{"formula": "LuAu3", "case": "thin film exposing the (100) face, roughly 7 Å in thickness, outermost Au sites occupied by Ag", "xc": "r²SCAN-L", "N(E) within ~0.2 eV of E_F [states/eV per atom]": 0.375}
{"formula": "(10-11)-oriented Ca4Au2Ge surface", "sg": "No. 166", "case": "4.3-Å-thick slab", "xc": "DFT-PBEsol", "N(E) within ~0.2 eV of E_F [states/eV per atom]": 1.044}
{"formula": "(101)-oriented L10 NbIr surface", "case": "11.4-Å-thick slab", "xc": "DFT-r2SCAN", "remark": "doubtful: the cells may differ in a second way, such as a distortion that only some of them made, so their differences needn't come from the stated change", "N(E) within ~0.2 eV of E_F [states/eV per atom]": 0.592}
{"formula": "(010)-oriented Y6Au5Sn surface", "sg": "No. 65", "case": "7.6-Å-thick slab", "xc": "r²SCAN+D3(BJ)", "N(E) within ~0.2 eV of E_F [states/eV per atom]": 0.665}
{"formula": "Ti2Sn", "sg": "P63/mmc", "xc": "r²SCAN-L", "remark": "doubtful", "N(E) within ~0.2 eV of E_F [states/eV per atom]": 0.522}
{"formula": "(11-20)-oriented RhCoPt2 surface", "sg": "No. 166", "case": "6.7-Å-thick slab", "xc": "DFT-r2SCAN", "N(E) within ~0.2 eV of E_F [states/eV per atom]": 0.897, "spin polarization ratio near the Fermi energy [%]": -33.64, "largest local spin magnetic moment μ_spin [μB]": 2.257}
{"formula": "TiCoSi4", "sg": "No. 166", "xc": "DFT-PBEsol", "N(E) within ~0.2 eV of E_F [states/eV per atom]": 0.315, "G_Hill [GPa]": 79.78, "E_Hill [GPa]": 203.2, "elastic modulus C11 [GPa]": 224.9, "elastic modulus C12 [GPa]": 129.6, "elastic modulus C13 [GPa]": 77.59}
{"formula": "(100)-oriented Zr2AgAl surface", "sg": "No. 139", "case": "4.3-Å-thick slab", "xc": "DFT-PBEsol", "N(E) within ~0.2 eV of E_F [states/eV per atom]": 1.741}
{"formula": "(11-20)-oriented Co4PdNi surface", "sg": "No. 156", "case": "6.3-Å-thick slab", "xc": "DFT-HSE06", "remark": "doubtful: the run may have ended in a false, metastable or unconverged electronic or spin state", "N(E) within ~0.2 eV of E_F [states/eV per atom]": 0.184, "spin polarization ratio near the Fermi energy [%]": 18.65, "largest local spin magnetic moment μ_spin [μB]": 2.233}
{"formula": "Ba2CaAu", "sg": "No. 160", "xc": "HISS", "N(E) within ~0.2 eV of E_F [states/eV per atom]": 1.050, "mean Fermi velocity ⟨v_F⟩ [10⁵ m/s]": 2.588}
{"formula": "Au2Ga2Sb", "sg": "P63/mmc", "xc": "DFT-HSE06", "N(E) within ~0.2 eV of E_F [states/eV per atom]": 0.293}
{"formula": "Pd6AuSb2", "sg": "C2/m", "case": "(010) surface, 6.2 Å film", "xc": "DFT-r2SCAN", "N(E) within ~0.2 eV of E_F [states/eV per atom]": 0.502}
{"formula": "(110)-oriented LaAgZn2 surface", "sg": "No. 225", "case": "4.8-Å-thick slab", "xc": "DFT-PBEsol", "N(E) within ~0.2 eV of E_F [states/eV per atom]": 0.667}
{"formula": "LaIrGe2Si", "sg": "No. 107", "xc": "r²SCAN+SOC", "N(E) within ~0.2 eV of E_F [states/eV per atom]": 0.301}
{"formula": "(100)-oriented YbGa2Al2 surface", "sg": "No. 139", "case": "8.3-Å-thick slab", "xc": "DFT-PBEsol", "N(E) within ~0.2 eV of E_F [states/eV per atom]": 1.287}
{"formula": "(110)-oriented Sr3Ca4Zn surface", "sg": "No. 123", "case": "13.7-Å-thick slab", "xc": "BEEF-vdW", "N(E) within ~0.2 eV of E_F [states/eV per atom]": 1.243}
{"formula": "rock salt GaP", "xc": "DFT-PBEsol", "N(E) within ~0.2 eV of E_F [states/eV per atom]": 0.528, "mean Fermi velocity ⟨v_F⟩ [10⁵ m/s]": 8.391}
{"formula": "HfTa2Te6", "sg": "No. 12", "case": "2D slab, 1 layer thick", "xc": "optPBE-vdW", "N(E) within ~0.2 eV of E_F [states/eV per atom]": 0.681}
{"formula": "(001)-oriented Ca2AgGaN surface", "sg": "No. 11", "case": "14.7-Å-thick slab", "xc": "vdW-DF-C09", "N(E) within ~0.2 eV of E_F [states/eV per atom]": 0.343}
{"formula": "Mo3Ru5", "sg": "No. 187", "xc": "DFT-r2SCAN", "N(E) within ~0.2 eV of E_F [states/eV per atom]": 0.883}
{"formula": "Hf2NbAg", "sg": "P4/mmm", "case": "(110) surface, 7.1 Å film", "xc": "DFT-HSE06", "remark": "doubtful", "N(E) within ~0.2 eV of E_F [states/eV per atom]": 1.033}
{"formula": "(100)-oriented Cu8Al surface", "sg": "No. 139", "case": "7.6-Å-thick slab", "xc": "DFT-PBEsol", "remark": "doubtful", "N(E) within ~0.2 eV of E_F [states/eV per atom]": 0.290}
{"formula": "(100)-oriented Ta5Pt surface", "sg": "No. 12", "case": "4.8-Å-thick slab", "xc": "SG4", "remark": "doubtful", "N(E) within ~0.2 eV of E_F [states/eV per atom]": 1.300}
{"formula": "SrPt2InSb", "sg": "P21/m", "xc": "HSE12s+SOC", "N(E) within ~0.2 eV of E_F [states/eV per atom]": 0.440}